Simulation summary

r2SCAN, from the Fermi surface gives TaW2MoB4 (Pmm2) an average unscreened plasma frequency of 6.04 eV.

r2SCAN+rVV10, from the Fermi surface predicts that HfNi4As2 (P42/mnm) has an average unscreened plasma frequency of 3.41 eV.

r2SCAN, from the Fermi surface predicts that Pd3P (Pnma) has an average unscreened plasma frequency of 3.74 eV.

r2SCAN, from the Fermi surface gives La3ThPt3 (R-3c) an average unscreened plasma frequency of 2.15 eV.

r2SCAN+rVV10, from the Fermi surface gives AuZrTe5 (Cmcm) an average unscreened plasma frequency of 2.95 eV.

r2SCAN+rVV10, from the Fermi surface predicts that Na5BaHg2 (P4/mmm) has an average unscreened plasma frequency of 4.05 eV.

r2SCAN, from the Fermi surface gives SrPa2Pt3P3 (P-6m2) an average unscreened plasma frequency of 1.33 eV.

r2SCAN, from the Fermi surface predicts that Lu3Ni2Ir4B3 (C222) has an average unscreened plasma frequency of 2.58 eV.

r2SCAN, from the Fermi surface gives ZrTiNi3Pt3 (P63/mmc) an average unscreened plasma frequency of 1.61 eV.

r2SCAN+rVV10, from the Fermi surface gives BaNb6S8 (P-3) an average unscreened plasma frequency of 2.60 eV.

r2SCAN, from the Fermi surface gives CuZr3Te6 (P31m) an average unscreened plasma frequency of 2.18 eV.

r2SCAN, from the Fermi surface gives FeRh3 (Cmmm) an average unscreened plasma frequency of 6.00 eV.

r2SCAN, from the Fermi surface gives Zr3AsSe3 (P63/m) an average unscreened plasma frequency of 1.80 eV.

r2SCAN+rVV10, from the Fermi surface predicts that MoTeSe2 (P-6m2) has an average unscreened plasma frequency of 5.18 eV.

r2SCAN, from the Fermi surface predicts that NbRh2B2 (Imm2) has an average unscreened plasma frequency of 3.44 eV.

r2SCAN, from the Fermi surface gives Ca3Hg4Po (R3m) an average unscreened plasma frequency of 3.09 eV.

r2SCAN, from the Fermi surface gives Ba3Ni4P4H2 (I4/mmm) an average unscreened plasma frequency of 4.00 eV.

r2SCAN, from the Fermi surface gives Li2Sc3O5 (C2/m) an average unscreened plasma frequency of 3.10 eV.

r2SCAN+rVV10, from the Fermi surface predicts that Cu2AgAu7AlO2 (P3m1) has an average unscreened plasma frequency of 6.45 eV.

r2SCAN, from the Fermi surface gives VNi2Ir (Pmmn) an average unscreened plasma frequency of 2.57 eV.

r2SCAN+rVV10, from the Fermi surface predicts that Ti6C3O4 (C2/m) has an average unscreened plasma frequency of 4.36 eV.

r2SCAN+rVV10, from the Fermi surface gives Ca4Ni3C5 (C2/m) an average unscreened plasma frequency of 1.66 eV.

r2SCAN, from the Fermi surface gives NaIrO3 (Pm-3m) an average unscreened plasma frequency of 4.49 eV.

r2SCAN+rVV10, from the Fermi surface predicts that Hf2BCl2 (P63/mmc) has an average unscreened plasma frequency of 2.93 eV.

r2SCAN+rVV10, from the Fermi surface gives Ba3Si4 (Immm) an average unscreened plasma frequency of 2.76 eV.

r2SCAN, from the Fermi surface predicts that MgAu2Ga (Fm-3m) has an average unscreened plasma frequency of 7.88 eV.

r2SCAN+rVV10, from the Fermi surface predicts that Sr2GaSn (Amm2) has an average unscreened plasma frequency of 2.18 eV.

r2SCAN, from the Fermi surface gives ordered Cs0.5Na0.5Co2As2 (P4/mmm) an average unscreened plasma frequency of 3.09 eV.

r2SCAN, from the Fermi surface gives RhGa3 (P42/mnm) an average unscreened plasma frequency of 1.81 eV.

r2SCAN, from the Fermi surface gives parkerite-type Pd3Bi2Se2 an average unscreened plasma frequency of 3.46 eV.

r2SCAN, from the Fermi surface predicts that SrCu (Cmcm) has an average unscreened plasma frequency of 4.31 eV.

r2SCAN+rVV10, from the Fermi surface gives InTa2S4 (R-3m) an average unscreened plasma frequency of 3.36 eV.